Calculated properties

Within DFT-r2SCAN, an O vacancy near the interface of orthorhombic HfO2(100) on amorphous SiO2 (2-coordinated site (all Si) in amorphous SiO2, 3.0 Å away from interface 1) (remark: one site in one model; the same calculation in HSE06 missed its lab check) is found to have a thermodynamic transition level (+2/0) with respect to the valence band maximum of orthorhombic HfO2 of 1.45 eV.